Compound & System & Functional & Remark & Quadrupole coupling C_Q of ⁶⁷Zn [MHz] \\
\hline
amorphous oxide of Ga and Zn in the atomic ratio 1:2 & Zn atom (bonded to 4 O at 1.99 to 2.13 Å), melt-quench model no. 5, without defects & LAK on r2SCAN geometries & such values missed their lab check; a learned potential made the glass & 26.5 \\